Calculations on a surface Hf atom (bonded to 6 O, and to Cl of the adsorbate; 1.9 Å below the adsorbate-free surface's top heavy atom; one of 2 alike) beside intact adsorbed MoOCl4 on OH-terminated m-HfO₂(1̄11) (terminal OH: 2.3 nm⁻², bridging OH: 2.3 nm⁻²) (adsorption density 0.76 nm⁻²) with r2SCAN ΔSCF on r2SCAN+rVV10 geometries (remark: its lab check passed, but had no case like this; partly dissociated, with a bond stretched by over 18%; a bond of the surface opens; less sure for a transition metal in a compound) yield a Hf 4f7/2 chemical shift referenced to the substrate's own Hf 4f7/2 line of -0.07 eV, an initial-state contribution to the Hf 4f7/2 core-level shift relative to the substrate peak of -0.07 eV and a final-state (screening) contribution to the Hf 4f7/2 binding energy shift from the substrate line of 0.00 eV.
Calculations on a Hf atom (bonded to 4 O, and to O of the surface) of intact adsorbed Hf(OMe)4 on amorphous SiO₂ surface with OH at an areal density of 4.1 nm⁻² (adsorption density 0.69 nm⁻²) with r2SCAN ΔSCF on r2SCAN+rVV10 geometries (remark: not checked against measurements; one small patch, and a learned potential made the glass; the surface is metastable, as it has a lower form; less sure for a transition metal in a compound) yield a core-level Hf 4f7/2 binding-energy shift (relative to Hf bonded to 4 O in gaseous Hf(OMe)4) of 0.46 eV, an initial-state part of the Hf 4f7/2 shift (relative to Hf bonded to 4 O in gaseous Hf(OMe)4) of 1.24 eV and a final-state (screening) part of the Hf 4f7/2 shift (relative to Hf bonded to 4 O in gaseous Hf(OMe)4) of -0.78 eV.